near-interface V_O for SiO$_{2}$ on the polar c-plane faces of 4H-SiC, 3.5 Å into the amorphous SiO2 from interface 1, the Si face, (0001), of 4H-SiC against SiO2, total charge 0, reaction: Si-Si + a free H atom → Si• + H-Si, or a bridge of H | HISS + transition-state theory with a kT/h prefactor (remark: one path at one site in one model; the products have a lower arrangement; not checked against measurements) | log10 of the ZPE-corrected reverse rate constant in s⁻¹ at 125 °C -13.3 | log10 of the ZPE-corrected reverse rate constant in s⁻¹ at 400 °C -2.3
near-interface Si dangling bond with three O back-bonds at SiO$_{2}$/Si(001), 3.1 Å into the amorphous SiO2 from interface 1, total charge 0, reaction: Si• + NH3 → Si-NH2 + H | LC-ωPBE + transition-state theory with a kT/h prefactor (remark: one path at one site in one model; the bonds that change differ from those named; the products have a lower arrangement; not checked against measurements) | log10 of the ZPE-corrected reverse rate constant in s⁻¹ at 125 °C 6.3 | log10 of the ZPE-corrected reverse rate constant in s⁻¹ at 400 °C 9.2